Simulation summary

tetragonal SnTi2Mg (P4/mmm, no. 123) | DFT (PBEsol) | DOS within ~0.4 eV of EF: 1.012 states/eV per atom | GH: 57.95 GPa | Young's modulus (Voigt–Reuss–Hill average): 145.2 GPa | stiffness matrix element C11: 143.3 GPa | stiffness matrix element C12: 74.95 GPa | stiffness matrix element C13: 73.96 GPa
AlB2-type scandium diboride, substitutional Cl on the B site (ClB), 1 out of 16 | HSE12s | DOS within ~0.4 eV of EF: 0.204 states/eV per atom
tetragonal Zn2Ru2YC (P4/mmm, no. 123), substitutional P on the C site (PC), 1 out of 4 | r2SCAN+SOC | DOS within ~0.4 eV of EF: 0.368 states/eV per atom
orthorhombic InAu5Pd6 (Immm, no. 71), neutral vacancy on the Pd sublattice (VPd) (next to 6 Au, 2 In and 4 Pd), 36-atom supercell | DFT (PBEsol) | DOS within ~0.4 eV of EF: 0.564 states/eV per atom
monoclinic NiFeSe4 (C2/m, no. 12) | DFT (r2SCAN) | DOS within ~0.4 eV of EF: 0.526 states/eV per atom | spin polarization near EF: -38.87 % | largest atomic spin magnetic moment: 1.905 Bohr magnetons
trigonal MoWTa2Se8 (P3m1, no. 156), substitutional P on the Se site (PSe) (site 1 of 8), 1 out of 24 | r2SCAN+SOC | DOS within ~0.4 eV of EF: 0.327 states/eV per atom
cubic Co2Ta (Fd-3m, no. 227) | SOGGA | DOS within ~0.4 eV of EF: 1.382 states/eV per atom | spin polarization near EF: -11.05 % | largest atomic spin magnetic moment: 0.310 Bohr magnetons
monoclinic Bi2PtNiO8 (P2/m, no. 10), substitutional Sn on the Bi site (SnBi), 1 out of 4 | DFT (r2SCAN) | DOS within ~0.4 eV of EF: 0.302 states/eV per atom | spin polarization near EF: 10.70 % | total magnetization of the cell: 3.228 Bohr magnetons | largest atomic spin magnetic moment: 1.342 Bohr magnetons
orthorhombic Sn3AuBa2 (Fmmm, no. 69), substitutional Pt on the Au site (PtAu), 1 out of 4 | r2SCAN+SOC | DOS within ~0.4 eV of EF: 0.384 states/eV per atom
monoclinic PtCaGe (P2_1/c, no. 14) | mBEEF | DOS within ~0.4 eV of EF: 0.266 states/eV per atom
trigonal Sn6Ge5Si (P3m1, no. 156), substitutional Ga on the Sn site (GaSn) (site 4 of 6), 1 out of 24 | DFT (r2SCAN) (remark: doubtful: the average over energy may be far from the value at the Fermi level itself, and can even change the other way) | DOS within ~0.4 eV of EF: 0.120 states/eV per atom
tetragonal Sn5RhLa (P4/mmm, no. 123), neutral vacancy on the Sn sublattice (VSn) (12-fold site), 28-atom supercell | HISS | DOS within ~0.4 eV of EF: 0.365 states/eV per atom
L11 PtCu (R-3m), Ti substituting for Cu, 1 in 16 | SOGGA | DOS within ~0.4 eV of EF: 0.502 states/eV per atom
orthorhombic PdPtSi (Pnma, no. 62), substitutional Au on the Pd site (AuPd), 1 out of 8 | DFT (PBEsol) | DOS within ~0.4 eV of EF: 0.174 states/eV per atom
ZrF (P42/mmc) | MS2 | DOS within ~0.4 eV of EF: 0.751 states/eV per atom
monoclinic Ni3Ti3HfSi5 (Pm, no. 6), neutral vacancy on the Si sublattice (VSi) (next to 2 Hf, 6 Si and 4 Ti), 24-atom supercell | DFT (r2SCAN) | DOS within ~0.4 eV of EF: 0.661 states/eV per atom